{"formula": "AgAu2Mg5", "sg": "No. 55", "xc": "r2SCAN", "average Mg Bader charge [e]": 1.52, "average Ag Bader charge [e]": -2.24, "average Au Bader charge [e]": -2.68}
{"formula": "C7H6MnN4O2", "sg": "P21/c", "xc": "HSE06", "calculated direct gap Eg^dir [eV]": 3.60}
{"formula": "ordered BaIn0.5Ga3.5", "sg": "No. 115", "xc": "r2SCAN", "average atomic basin volume of barium from Bader analysis [Å^3]": 26.5, "average atomic basin volume of indium from Bader analysis [Å^3]": 24.9, "average atomic basin volume of gallium from Bader analysis [Å^3]": 22.1}
{"formula": "O4PtRu", "sg": "No. 65", "xc": "r2SCAN", "ωp [eV]": 0.34, "root-mean-square Fermi velocity [×10⁵ m/s]": 1.15, "product of resistivity and mean free path [×10⁻¹⁶ Ω m²]": 527, "minimum unscreened plasma frequency [eV]": 0.30, "largest principal value of ωp [eV]": 0.36, "product of bulk resistivity and mean free path (ρ0λ) along the optimal axis [×10⁻¹⁶ Ω m²]": 465}